First-principles data

1. BN(110) (F-43m)/LiF(100) (Fm-3m) junction: r2SCAN+rVV10 work of separation 0.418 J/m^2, minimum distance across the interface d_min 1.50 Å, dipole potential step across the interface 1.38 eV
2. Ca2Ge(011) (Pnma) with a MgSc2S4(110) (Fd-3m) overlayer: r2SCAN+rVV10 with HSE06 band edges valence band step from Ca2Ge to MgSc2S4 -2.74 eV, conduction band step from Ca2Ge to MgSc2S4 -0.828 eV
3. Fm-3m PbTe(110) on I-42d CuInSe2(110): r2SCAN+rVV10 with HSE06 band edges valence band step from CuInSe2 to PbTe -0.142 eV, conduction band step from CuInSe2 to PbTe -0.498 eV
4. Zn2SnO4(001) (Imma) [spinel (100)]/Cu2CdGeTe4(001) (I-42m) junction: r2SCAN+rVV10 work of separation 0.813 J/m^2, minimum distance across the interface d_min 1.90 Å, dipole potential step across the interface 0.0755 eV
5. Fd-3m Bi2Ir2O7(110) on Pm-3m BaZrO3(110): r2SCAN+rVV10 with HSE06 band edges (remark: this method failed a lab check: a barrier's change between two metals on one substrate) Schottky barrier to the conduction band 2.03 eV, Schottky barrier to the valence band 2.65 eV
6. Th2Tl (space group I4/mcm): r²SCAN compression modulus 70 GPa
7. Pt(100) (Fm-3m)/TiPtGe(100) (F-43m) junction: r2SCAN+rVV10 (remark: this method failed a lab check: work of separation) work of separation 4.21 J/m^2
8. SrBi2O4(100) (C2/m)/TiO2(101) (I41/amd) junction: r2SCAN+rVV10 work of separation 0.571 J/m^2, minimum distance across the interface d_min 1.87 Å, dipole potential step across the interface -2.23 eV
9. Mg2Si2AsP3 (space group C2): HSE n-type Fermi surface complexity factor Nv*K* from HSE06 1, me* (HSE06, lightest direction) 0.33 mₑ, HSE06 conduction-band effective mass in the heavy-mass direction 0.38 mₑ, minimum same-k energy spacing from the lowest conduction band to the next near the conduction band minimum in HSE06 1.12 eV, assured electron complexity factor (HSE06) 1, assured HSE06 electron DOS effective mass 0.34 mₑ
10. TiCuSiAs (space group #129): r²SCAN formation enthalpy -0.51 eV per atom
11. CuBr(110) (F-43m)/CuGaSe2(110) (I-42d) junction: r2SCAN+rVV10 work of separation 0.648 J/m^2, minimum distance across the interface d_min 2.31 Å, dipole potential step across the interface 0.0246 eV
12. GaGeTe(0001) (R-3m)/InP(111)B (F-43m) junction: r2SCAN+rVV10 work of separation 0.346 J/m^2, minimum distance across the interface d_min 2.84 Å, dipole potential step across the interface -0.660 eV